{"formula": "Hf3ZrV4Sn4", "sg": "Amm2, No. 38", "xc": "HSE03", "remark": "doubtful: the cell and its end members may not have kept one structure", "alloy formation enthalpy from the I4/mmm parent compounds HfVSn and ZrVSn [meV atom⁻¹]": -1.655}